First-principles data

trigonal GeSi2C2Sn [P3m1], B_{C} (site 4 of 4), substitution level 1/12; r2SCAN; DOS within ~0.4 eV of E_F 0.054 states/eV per atom
hexagonal NbWS2Se2 [P-6m2], I_{Se}, substitution level 1/8; vdW-DF (remark: doubtful); DOS within ~0.4 eV of E_F 0.313 states/eV per atom
rhombohedral InGaAsSb [R3m], Sn_{Ga}, substitution level 1/7; PBE; DOS within ~0.4 eV of E_F 0.150 states/eV per atom
MAX-phase Ti2CGe; r2SCAN (remark: doubtful: the average over energy may be far from the value at the Fermi level itself, and can even change the other way); DOS within ~0.4 eV of E_F 0.394 states/eV per atom
monoclinic Pd3PtGe2Si2 [Pm]; PBEsol; DOS within ~0.4 eV of E_F 0.265 states/eV per atom; ΔE_mix vs. Pmn21 Pd2GeSi and Pmn21 Pt2GeSi -4.653 meV atom⁻¹
monoclinic Ni8GeSi3 [Pm]; PBEsol; DOS within ~0.4 eV of E_F 0.435 states/eV per atom
TaWMo2Si8 [Cmm2]; r2SCAN+rVV10; DOS within ~0.4 eV of E_F 0.223 states/eV per atom
hexagonal Hf2Zr3Pb intermetallic [P-6m2], Zr_{i}^{0}, 24-atom host supercell; PBEsol; DOS within ~0.4 eV of E_F 0.921 states/eV per atom
trigonal InBP2 [P3m1], V_{P}^{0} (4-fold site), 36-atom host supercell; r2SCAN+rVV10; DOS within ~0.4 eV of E_F 0.118 states/eV per atom
Si8C7Ge [Pm], neutral C vacancy (site 1 of 7), 32-atom cell; PBE; DOS within ~0.4 eV of E_F 0.098 states/eV per atom
Ti2SiGe [C2/m], neutral Ti-on-Ge antisite, under +2.4% of biaxial strain in the (001) plane (on the ordered crystal's own axes), 36-atom cell; PBE; DOS within ~0.4 eV of E_F 0.720 states/eV per atom
TaMo [Cmmm], Mn substituting for Mo, 6.25% Mn; optB88-vdW; DOS within ~0.4 eV of E_F 0.712 states/eV per atom